| Crystal | Symmetry | Case | Theory | Surface energy σ [J/m^2] |
|---|---|---|---|---|
| (100)-oriented N3Sc2Y surface | P2_1/m | 11.3 Å thick film | MACE-MPA-0 (machine-learned potential) | 2.6 |